| formula | space group | case | functional | electron affinity [eV] |
|---|---|---|---|---|
| Al₃P₂As | P3m1, #156 | (112̄0)-oriented surface, 3.9 Å thick | AM05 | 3.54 |
| GaInAs₂ | Pmn2₁, #31 | (100)-oriented surface, 12.4 Å thick | r2SCAN | 3.97 |